{"formula": "B₂CaRu₃", "sg": "#191", "xc": "PBEsol", "volume [Å³/atom]": 12.9}
{"formula": "Hf₂N₂Po", "sg": "#11", "xc": "r2SCAN+rVV10", "volume [Å³/atom]": 18.5}
{"formula": "BaCuErSe₃", "sg": "#63", "xc": "r2SCAN", "formation energy [eV/atom]": -1.84}
{"formula": "TiC on 1.8 nm HfO2 and 0.7 nm SiO2, cap plane with 1 Si, oxygen plane with 2 N, contact plane with 4 Zr", "xc": "PBE", "threshold voltage [V]": -0.178, "effective work function [eV]": 4.03, "work of separation [J/m²]": 7.93}